| Crystal | Case | Functional | Remark | Result |
|---|---|---|---|---|
| atomic Br coadsorbed with a pre-existing Cl adlayer (3.9 atoms nm⁻²) on Si-terminated TaSi2(10-12) | 1.53 nm² cell | r2SCAN+rVV10//rev-vdW-DF2 | the same calculation in rev-vdW-DF2 missed its lab check on clean surfaces | adsorption energy (negative if bound) -3.23 eV; change in adsorption energy from the clean surface (positive if weaker) 0.05 eV |
| RuCp2 adsorbed on AlN(0001), with three F for every four top Al atoms | coverage 1.00 per nm², intact | r2SCAN+rVV10 | not checked against measurements; the slab has an unscreened polarization field; a bond of the surface opens | adsorption energy (negative if bound) -1.93 eV |
| RhH(CO)4 adsorbed on Rh(111) precovered with 7.9 O per nm² | 1.01 nm² cell | optB88-vdW//rev-vdW-DF2 | the same calculation in rev-vdW-DF2 missed its lab check on clean surfaces; a ligand is bound by another atom than usual; the layer rearranges into a higher form than its reference, and a lower one may exist; an adsorbed state may be short-lived; it may split as it lands; the search may have missed a lower arrangement of the layer | adsorption energy (negative if bound) -1.59 eV |
| PH3 adsorbed on bare RuO2(110) | coverage 0.85 per nm², intact | RPBE | the same calculation in r2SCAN+rVV10 missed its lab check; the slab's magnetism is unchecked; at best metastable, as a reacted form is lower in r2SCAN+rVV10 | adsorption energy (negative if bound) -0.94 eV |
| N2H4 adsorbed on the Ru(0001) surface precovered with 11.8 × 10^14 F atoms/cm² | 1.02 nm² cell | optB88-vdW//rev-vdW-DF2 | the same calculation in rev-vdW-DF2 missed its lab check on clean surfaces | adsorption energy (negative if bound) -3.03 eV; change in adsorption energy from the clean surface (positive if weaker) -1.35 eV |
| cyclo[CH2CH2CH2CH2CH2] adsorbed on the mixed Si/Ti termination of C54-TiSi2(131), axes labelled a < b < c | - | rev-vdW-DF2 | this method missed its lab check | adsorption energy (negative if bound) -0.79 eV; formation energy (against CH4(g) and H2(g)) 2.67 eV |
| O2 on an initially clean, non-crystalline HfO2 surface | coverage 0.84 per nm², intact | HSE06-D3//r2SCAN+rVV10 | not checked against measurements; one small patch, and a learned potential made the glass | adsorption energy (negative if bound) -0.26 eV |
| PH3 adsorbed on zinc-blende ZnS(110), with one H2S for each top Zn, a third of them split into SH and H | coverage 0.82 per nm², intact | r2SCAN+rVV10 | not checked against measurements | adsorption energy (negative if bound) -0.31 eV |
| MeOH adsorbed on chlorinated α-Al2O3(0001), with 5.1 terminal Cl and 5.1 bridging OH per nm² | coverage 0.73 per nm², intact | HSE06-D3//r2SCAN+rVV10 | not checked against measurements | adsorption energy (negative if bound) -0.93 eV |
| SiH(NMe2)3 adsorbed on bare InP(110) | coverage 0.68 per nm², intact | r2SCAN+rVV10 | this method missed its lab check | adsorption energy (negative if bound) -1.13 eV |
| pyridine adsorbed on bare rutile GeO2(110) | coverage 0.93 per nm², intact | rev-vdW-DF2//r2SCAN+rVV10 | depends on the slab's thickness | adsorption energy (negative if bound) -1.74 eV |
| Si2H6 adsorbed on the Ir(111) surface precovered with 7.8 × 10^14 Cl atoms/cm² | 1.03 nm² cell | optB88-vdW//rev-vdW-DF2 | the same calculation in rev-vdW-DF2 missed its lab check on clean surfaces; the layer rearranges into a higher form than its reference, and a lower one may exist; a pose with a barely broken bond is lower; an adsorbed state may be short-lived; it may split as it lands; the search may have missed a lower arrangement of the layer | adsorption energy (negative if bound) -0.63 eV |
| SiF2I2 on the Mo/Si-terminated (110) surface of tetragonal MoSi2 | - | r2SCAN+rVV10//rev-vdW-DF2 | the same calculation in rev-vdW-DF2 missed its lab check | adsorption energy (negative if bound) -2.10 eV; formation energy (against HF(g), SiH4(g), HI(g) and H2(g)) -6.09 eV |
| Zr(NEtMe)4 adsorbed on bare hexagonal La2O3(0001) | coverage 0.83 per nm², intact | HSE06-D3//r2SCAN+rVV10 | not checked against measurements | adsorption energy (negative if bound) -3.27 eV |
| SiH4/RhSi(011) (MnP-type, b < a < c setting, Si-terminated) with 10.1 F/nm² preadsorbed | 1.58 nm² cell | RPBE//rev-vdW-DF2 | the same calculation in rev-vdW-DF2 missed its lab check on clean surfaces; the surface itself rearranges; the layer rearranges into a lower form than its reference; an adsorbed state may be short-lived; it may split as it lands; may include a further rebuilding of the surface | adsorption energy (negative if bound) 0.15 eV |
| CF2 adsorbed on a free monolayer of MoSe2 | coverage 0.66 per nm², intact | RPBE-D3//r2SCAN+rVV10 | not checked against measurements | adsorption energy (negative if bound) -0.14 eV |
| B2H6 on bare beta-Si3N4(0001) | coverage 0.67 per nm², intact | HSE06-D3//r2SCAN+rVV10 | not checked against measurements; the surface is metastable, as it has a lower form; at best metastable, as a reacted form is lower in r2SCAN+rVV10 | adsorption energy (negative if bound) -0.90 eV |
| PH3 adsorbed on α-quartz SiO2(0001) with 9.7 F per nm² | coverage 0.70 per nm², intact | rev-vdW-DF2//r2SCAN+rVV10 | not checked against measurements | adsorption energy (negative if bound) -0.16 eV |
| acetylacetone (enol) adsorbed on GaN(0001), with three F for every four top Ga atoms | coverage 0.95 per nm², intact | HSE06-D3//r2SCAN+rVV10 | not checked against measurements; the slab has an unscreened polarization field; a bond of the surface opens | adsorption energy (negative if bound) -2.93 eV |
| Al(CH3)2Cl adsorbate on Al-terminated Al3Ti(110) bearing 10.0 Cl atoms nm⁻² | 1.4 nm² cell | optB88-vdW//rev-vdW-DF2 | the same calculation in rev-vdW-DF2 missed its lab check on clean surfaces; the surface itself rearranges; the layer rearranges into a lower form than its reference; an adsorbed state may be short-lived; may include a further rebuilding of the surface | adsorption energy (negative if bound) 2.48 eV |
| SiHCl3 on fluorinated bixbyite In2O3(111) (3.4 bridging F/nm²) | coverage 0.56 per nm², intact | r2SCAN+rVV10 | not checked against measurements; at best metastable, as a reacted form is lower in r2SCAN+rVV10 | adsorption energy (negative if bound) -1.05 eV |
| ScCl3 on Al/Sc-terminated Al3Sc(111) with 5.2 preadsorbed C2H5 per nm² | 1.16 nm² cell | RPBE//rev-vdW-DF2 | the same calculation in rev-vdW-DF2 missed its lab check on clean surfaces | adsorption energy (negative if bound) -0.14 eV |
| NH3 adsorbed on Mo(321) precovered with 1.2 PhEt per nm² | 1.67 nm² cell, PhEt: ethylbenzene | optB88-vdW//rev-vdW-DF2 | the same calculation in rev-vdW-DF2 missed its lab check on clean surfaces | adsorption energy (negative if bound) -1.03 eV |
| Si2Cl6 adsorbed on Si-terminated PtSi(011) (axes b < a < c) precovered with 5.1 F per nm² | 1.58 nm² cell | optB88-vdW//rev-vdW-DF2 | the same calculation in rev-vdW-DF2 missed its lab check on clean surfaces | adsorption energy (negative if bound) -0.60 eV; change in adsorption energy from the clean surface (positive if weaker) 0.07 eV |